According to r2SCAN, Ti substituting for Si at the Σ3 (112)[1-10] symmetric tilt boundary in fluorite CoSi2 (1.04 nm² per solute atom) (remark: not checked against measurements) has a segregation energy at the most stable site, relative to a substitutional site in bulk CoSi2 (negative = favorable segregation) of -0.70 eV.
At the r2SCAN level, W replacing Si at the coincidence-lattice interface between Si-terminated CoSi2(111) and Ta-terminated TaN(0001) in the WC structure (Si replaced by a solute atom 2.4 Å from the interface, coverage one solute per 0.86 nm², 7 and 12 surface cells matched, relative rotation 10.9°, TaN strained -2.2% and -2.2%) (remark: not checked against measurements; an idealized interface, with no sites tried inside the TaN; may depend strongly on the coverage) shows an impurity segregation energy with respect to a substitutional lattice site in bulk CoSi2 (negative if bound) of -0.13 eV.
At the r2SCAN level, P substituting for Si at the coincidence interface of Si-terminated CoSi2(111) with Si-terminated 3C-SiC(111) (substituting on the most open Si site, one solute atom per 1.10 nm², matched at 9:13 surface cells, rotated by 13.9°, SiC strained by 1.5% and 1.5%) (remark: not checked against measurements; an idealized interface, with no sites tried inside the SiC) shows an impurity segregation energy with respect to a substitutional lattice site in bulk CoSi2 (negative if bound) of -0.69 eV.